formula  symmetry  case  method  remark  result
monoclinic zirconium(IV) oxide  P21/c  complex formed by hafnium substituting for zirconium and fluorine substituting for oxygen, charge 0, spin 1/2, on the O site with 3 Zr at a mean 2.09 Å, about C1 symmetry, nucleus: O with 4 Zr at 2.14 to 2.28 Å, 2.21 Å from the atom with the most spin  HSE06  -  Fermi contact hyperfine coupling a_iso of ¹⁷O 1.38 MHz; anisotropic ¹⁷O hyperfine coupling constant b (A∥ = a + 2b) -6.10 MHz; e²qQ/h for ¹⁷O -0.46 MHz; η 0.68; Voronoi spin population of the atom 0.070 electrons; atomic p spin population ρp (PAW sphere) 0.014 electrons
monoclinic HfO2  P21/c  Tc on Hf's site, charge -2, spin 1/2, about C1 symmetry, nucleus: O with 3 Hf at 2.08 to 2.23 Å and 1 Tc at 2.27 Å, 2.27 Å from the atom with the most spin  HSE06  -  Fermi contact hyperfine coupling a_iso of ¹⁷O -8.66 MHz; anisotropic ¹⁷O hyperfine coupling constant b (A∥ = a + 2b) -2.51 MHz; e²qQ/h for ¹⁷O -1.35 MHz; η 0.55; Voronoi spin population of the atom 0.012 electrons; l = 0 projected spin population in the atom's PAW sphere 0.001 electrons
alpha-aluminum(III) oxide  R-3c  iridium interstitial, charge 0, spin 1/2, about C1 symmetry, nucleus: O with 3 Al at 1.81 to 1.98 Å and 1 Ir at 2.05 Å, 2.05 Å from the atom with the most spin  r²SCAN on HSE06 geometries  this charge is never the stable one; in a test radical the isotropic part was over 25% off the all-electron value  Fermi contact hyperfine coupling a_iso of ¹⁷O -31.3 MHz; anisotropic ¹⁷O hyperfine coupling constant b (A∥ = a + 2b) -10.8 MHz
α-quartz SiO2  P3221  F on O's site next to Zr on Si's site, charge 0, spin 1/2, about C1 symmetry, nucleus: O with 2 Si at 1.62 Å, 3.36 Å from the atom with the most spin  PBEsol on HSE06 geometries  this charge is never the stable one  Fermi contact hyperfine coupling a_iso of ¹⁷O -114 MHz; anisotropic ¹⁷O hyperfine coupling constant b (A∥ = a + 2b) -4.63 MHz; e²qQ/h for ¹⁷O -5.32 MHz; Voronoi spin population of the atom 0.073 electrons
β-gallium sesquioxide  -  complex formed by an oxygen vacancy defect and lithium substituting for gallium, charge +2, spin 1, on the Ga site with 4 O at a mean 1.84 Å and the O site with 3 Ga at a mean 1.91 Å, about Cs symmetry, nucleus: O with 1 Li at 1.84 Å and 2 Ga at 1.89 to 2.02 Å, with the most spin, mean of 2 alike  HSE06  -  Fermi contact hyperfine coupling a_iso of ¹⁷O -29.0 MHz; anisotropic ¹⁷O hyperfine coupling constant b (A∥ = a + 2b) -61.5 MHz; e²qQ/h for ¹⁷O -12.0 MHz; η 0.51; Voronoi spin population of the atom 0.801 electrons; l = 0 projected spin population in the atom's PAW sphere 0.013 electrons
ordered Hf0.5Zr0.5O2  Pc  complex formed by a hydrogen interstitial and lanthanum substituting for zirconium, polar orthorhombic phase, Hf and Zr in alternate (001) planes, charge +1, spin 1/2, about C1 symmetry, nucleus: O with 1 Zr at 2.13 Å, 2 Hf at 2.15 to 2.24 Å and 1 La at 2.46 Å, 4.68 Å from the atom with the most spin  r²SCAN on HSE06 geometries  a lower, rearranged state exists; in a test radical the isotropic part was over 25% off the all-electron value  Fermi contact hyperfine coupling a_iso of ¹⁷O -4.63 MHz; anisotropic ¹⁷O hyperfine coupling constant b (A∥ = a + 2b) -3.90 MHz
C-type yttrium sesquioxide  -  complex formed by silicon substituting for yttrium and silicon substituting for yttrium, charge +1, spin 1/2, on the Y site with 6 O at a mean 2.28 Å and the Y site with 6 O at a mean 2.28 Å, about C1 symmetry, nucleus: O with 1 Si at 1.66 Å and 3 Y at 2.56 to 2.81 Å, 2.56 Å from the atom with the most spin  PBEsol on HSE06 geometries  this charge is never the stable one  Fermi contact hyperfine coupling a_iso of ¹⁷O -29.9 MHz; anisotropic ¹⁷O hyperfine coupling constant b (A∥ = a + 2b) -0.94 MHz; e²qQ/h for ¹⁷O -3.70 MHz; Voronoi spin population of the atom 0.041 electrons
tetragonal hafnium(IV) silicate  I41/amd  complex formed by phosphorus substituting for silicon and nitrogen substituting for oxygen, charge -1, spin 1/2, about C1 symmetry, nucleus: O with 1 Si at 1.61 Å and 2 Hf at 2.18 to 2.19 Å, 2.19 Å from the atom with the most spin, the higher in isotropic coupling's size of 2 such  PBEsol on HSE06 geometries  this charge is never the stable one; not a gapped ground state in this method  Fermi contact hyperfine coupling a_iso of ¹⁷O 5.73 MHz; anisotropic ¹⁷O hyperfine coupling constant b (A∥ = a + 2b) -0.67 MHz; Voronoi spin population of the atom 0.028 electrons
cubic magnesium monoxide  Fm-3m  complex formed by a magnesium vacancy defect and titanium substituting for magnesium, charge -1, spin 1/2, about Cs symmetry, nucleus: O with 1 Ti at 1.95 Å and 4 Mg at 2.01 to 2.15 Å, 1.95 Å from the atom with the most spin  HSE06  -  Fermi contact hyperfine coupling a_iso of ¹⁷O 3.32 MHz; anisotropic ¹⁷O hyperfine coupling constant b (A∥ = a + 2b) -0.93 MHz; e²qQ/h for ¹⁷O 1.43 MHz; η 0.04; Voronoi spin population of the atom -0.002 electrons; l = 0 projected spin population in the atom's PAW sphere -0.001 electrons
wurtzite zinc monoxide  -  iridium substituting for zinc, charge 0, spin 3/2, about C3v symmetry, nucleus: O with 3 Zn at 1.96 to 1.97 Å and 1 Ir at 2.13 Å, 2.13 Å from the atom with the most spin  DD-PBE0 on HSE06 geometries  -  Fermi contact hyperfine coupling a_iso of ¹⁷O -17.0 MHz; anisotropic ¹⁷O hyperfine coupling constant b (A∥ = a + 2b) -2.94 MHz; e²qQ/h for ¹⁷O -1.53 MHz; Voronoi spin population of the atom 0.140 electrons
rutile germanium(IV) oxide  -  complex formed by fluorine substituting for oxygen and arsenic substituting for germanium, charge +1, spin 1/2, about Cs symmetry, nucleus: O with 2 Ge at 1.88 to 1.89 Å and 1 As at 1.93 Å, 1.93 Å from the atom with the most spin, mean of 2 alike  PBEsol on HSE06 geometries  this charge is never the stable one  Fermi contact hyperfine coupling a_iso of ¹⁷O -104 MHz; anisotropic ¹⁷O hyperfine coupling constant b (A∥ = a + 2b) -13.5 MHz; e²qQ/h for ¹⁷O 7.98 MHz; Voronoi spin population of the atom 0.089 electrons
bixbyite diindium trioxide  Ia-3  complex formed by an indium vacancy defect and molybdenum substituting for indium, charge +1, spin 1/2, on the In site with 6 O at a mean 2.18 Å and the In site with 6 O at a mean 2.19 Å, about C1 symmetry, nucleus: O with 4 In at 2.16 to 2.22 Å, 2.66 Å from the atom with the most spin  DD-PBE0 on HSE06 geometries  this charge is never the stable one  Fermi contact hyperfine coupling a_iso of ¹⁷O -6.49 MHz; anisotropic ¹⁷O hyperfine coupling constant b (A∥ = a + 2b) -10.6 MHz; Voronoi spin population of the atom 0.058 electrons